Simulation summary

When B1 lithium chloride is calculated with HSE06, the calculated electronic band gap is 7.6 eV. When it is measured, the band gap is 9.4 eV (NaCl structure). We ran PBE0 on Sb2S3 [C2/m] and found that its calculated width of the largest electronic gap close to E_F is 2.155 eV and its calculated E_gap (HOMO-LUMO) is 2.155 eV. Measurements on Sb2S3 (Pnma) find a band gap of 1.68 eV. When Sn(Ga) in ordered In₀.₅Ga₀.₅S [P6̄m2, hexagonal] (sublattice concentration 1/8) is calculated with PBE+D3(BJ), the length of lattice vector a is 3.764 Å, the lattice parameter c is 15.67 Å, the mean dopant–neighbour distance over the 4 closest atoms is 2.570 Å and the relative variation of the volume per atom is 1.310 %. We ran PBE+D3 on ordered In₀.₆Ga₀.₄P₀.₆As₀.₄ [R3m, rhombohedral] (remark: doubtful: it includes the strain energy of another functional's geometry) and found that its formation energy is -0.3 eV atom⁻¹. When germanium-I is calculated with PBE, the density of states within about 0.4 eV of the Fermi energy is 0.048 states/eV per atom, the VRH shear modulus G is 44.31 GPa, the VRH Young's modulus is 106.4 GPa, the elastic constant C11 is 103.6 GPa, the elastic constant C12 is 37.09 GPa and the elastic constant C44 is 53.71 GPa. In experiments on Ge (Fd-3m), the shear modulus is 54.8 GPa, the Young's modulus is 133 GPa (polycrystal, 298 K), the C11 is 128.8 GPa (300 K), the C12 is 48.3 GPa (single crystal, 298 K) and the C44 is 67.1 GPa (diamond structure). When a (0001) slab of hexagonal close-packed elemental lead (11.7 Å thin film) is calculated with MEAM (force field), the surface energy per unit area is 0.4 J/m^2. When Pb (Fm-3m) is measured, the mean surface energy is 0.56 J/m² (generally measured just below melting point). When the (110) surface of CoNiSi4 [I41/amd] (5.7 Å film) is calculated with r2SCAN, the E_vac − E_F is 5.0 eV. When the (11-20) surface of GaAlN2 [R3m] (6.3 Å film) is calculated with PBEsol, the electron affinity χ is 3.8 eV.